Computed values

compound; functional; result
FeNi3(100) (Pm-3m)/InTaO4(010) (P2/c) interface; r2SCAN+rVV10; "closest atomic contact across the interface 1.95 Å; interface dipole 0.73 eV"
Al(110) (Fm-3m)/SrAl4O7(001) (C2/c) interface; r2SCAN+rVV10; "closest atomic contact across the interface 1.76 Å; interface dipole 0.23 eV"
Ti5Si3(10-11) (P63/mcm)/Ba2ZnBi2(011) (Ibam) interface; r2SCAN+rVV10; "closest atomic contact across the interface 2.67 Å; interface dipole 0.25 eV"
PtCoO2(01-12) (R-3m)/HfS2(0001) (P-3m1) interface; r2SCAN+rVV10; "closest atomic contact across the interface 2.45 Å; interface dipole -0.24 eV"
K2HgO2(001) (I4/mmm)/Cu3VSe4(100) (P-43m) interface; r2SCAN+rVV10; closest atomic contact across the interface 1.84 Å
Pm-3m RuAl(110) on R-3 MgPdF6(01-12); r2SCAN+rVV10; "closest atomic contact across the interface 1.74 Å; interface dipole -2.84 eV"
NiS(02-21) (R3m)/CdTe(110) (F-43m) interface; r2SCAN+rVV10; "closest atomic contact across the interface 2.58 Å; interface dipole 0.59 eV"
W(110) (Pm-3n)/Bi4Ge3O12(110) (I-43d) interface; r2SCAN+rVV10; "closest atomic contact across the interface 1.77 Å; interface dipole 0.66 eV"